PBE+D3(BJ) gives MnFeSeTe (Pmm2, no. 25) a total magnetic moment per atom of 0.93 μB/atom.